Simulation summary

crystal & symmetry & system & functional & remark & result & observed \\
\hline
SrPtGa & P-6m2 & neutral interstitial C, 24 atoms/cell & TASK & - & density of states within about 0.4 eV of the Fermi level 0.533 states/eV per atom & - \\
La2Ru3Ni & R-3m & neutral vacancy on the Ni sublattice, 24 atoms per supercell, pure elements as reference & PET-OMat-S (machine-learned potential) & - & formation energy 1.3 eV & - \\
SrPb2Te2Se & C2/m & - & HISS & - & hole mass (harmonic mean over directions) 0.318 m_e; energy of mixing from SrPb2Te3 and SrPb2Se3 in the P-3m1 structure 7.016 meV/atom & - \\
ordered In0.8Al0.2P & I-4m2 & - & r²SCAN & - & hole mass (harmonic mean over directions) 0.222 m_e & - \\
α-PbO2 & Pbcn & Ga atom occupying a Pb lattice site, site fraction 1/8 & GGA-PBEsol & - & calculated gap between filled and empty levels 0.000 eV & - \\
GdBiO3 & Cm & - & MACE-MPA-0 (machine-learned potential) & - & shear modulus (Hill average) 27.08 GPa; Young's modulus (Hill average) 70.85 GPa; Poisson's ratio (Hill average) 0.308; longitudinal speed of sound in a polycrystal 3.564 km/s; transverse speed of sound in a polycrystal 1.877 km/s; elastic Debye temperature 238.9 K & - \\
alpha-MoO3 & Pnma & Li substituting for Mo, 12.5% Li & HSE & doubtful & calculated widest gap near the Fermi level 1.213 eV & undoped MoO3 (Pnma): band gap 2.9 eV (direct) \\
Be4B & P4/nmm & (100) slab, d_slab = 5.0 Å & r2SCAN+D3(BJ) & - & surface energy 2.6 J/m² & - \\